Computed values

1. amorphous Si$_3$N$_4$ surface with 4.3 NH$_2$ nm⁻² and 4.3 NH nm⁻², 1-octanethiol adsorbed, 2.33 nm² cell: ωB97M-V//r2SCAN+rVV10 (remark: not checked against measurements; one patch of a glass that a learned potential made; the slab has a lower form) molecular E$_{ads}$, negative for exothermic adsorption -1.08 eV